Simulation summary

β-PrZnPO / PBE / E_form -1.79 eV atom⁻¹